DFT results

* SnPbW2S8 (P1): HSE (remark: doubtful: it includes the strain energy of another functional's geometry) alloy formation enthalpy from the Cm parent compounds SnWS4 and PbWS4 11.01 meV/atom